{"formula": "α-cristobalite SiO2(101) slab with 4.9 surface NH2 sites per nm²", "case": "reaction N-H* + SiH2(NEt2)2 → N-SiH2(NEt2)* + HNEt2 (first ligand exchange), 1.63 nm² cell", "xc": "RPBE//r2SCAN+rVV10", "remark": "r2SCAN+rVV10 missed its lab check on barriers; the surface is metastable, as it has a lower form", "activation barrier (from the adsorbed state) [eV]": 1.35, "transition-state energy (relative to the separated reactants) [eV]": 1.99, "reverse barrier (from an intermediate) [eV]": 1.62, "overall barrier (largest rise from any state to a later one, desorption included) [eV]": 1.99}